Simulation summary

crystal; symmetry; case; method; remark; surface formation energy [J m-2]; experimental value
(10-10)-oriented wurtzite aluminum antimonide surface; -; 15.1-Å-thick slab; PET-OMat-S (machine-learned potential); -; 0.48; -
Ti2NbN3; Immm; (010) surface, 8.6 Å film; DFT-PBEsol; doubtful: it includes the strain energy of another functional's geometry; 1.60; -
(010)-oriented ordered Sn₀.₅Ge₀.₅S surface; #8; 5.9-Å-thick slab; revPBE; doubtful: it includes the strain energy of another functional's geometry; 0.18; -
TiReSi; P-62m; (10-10) surface, 7.9 Å film; DFT-PBE; -; 2.70; -
(110)-oriented rock salt zirconium nitride surface; #225; 8.1-Å-thick slab; DFT-PBE; -; 2.64; -
(100)-oriented FeCoB₂ surface; #119; 5.8-Å-thick slab; MACE-MPA-0 (machine-learned potential); -; 2.69; -
(010)-oriented zirconium germanate surface; #65; 16.7-Å-thick slab; DFT (r2SCAN); -; 1.29; -
(100)-oriented MgNi₂AgGe₂ surface; #31; 8.1-Å-thick slab; PET-OMat-S (machine-learned potential); -; 1.01; -
LaAgOS; P4/nmm; (100) surface, 12.3 Å film; DFT (r2SCAN); -; 0.96; -
wurtzite GaAs; P63mc; (10-10) surface, 10.4 Å film; PET-OMat-S+D3(BJ) (machine-learned potential); -; 0.72; GaAs (zinc-blende, F-43m): surface energy 0.86 J/m² ((110) face)
(001)-oriented pyrite-type palladium diselenide surface; -; 9.3-Å-thick slab; WC; doubtful: it includes the strain energy of another functional's geometry; 0.38; -
chalcopyrite CdGeAs2; I-42d; (110) surface, 16.8 Å film; DFT-PBE; doubtful: it includes the strain energy of another functional's geometry; 0.46; -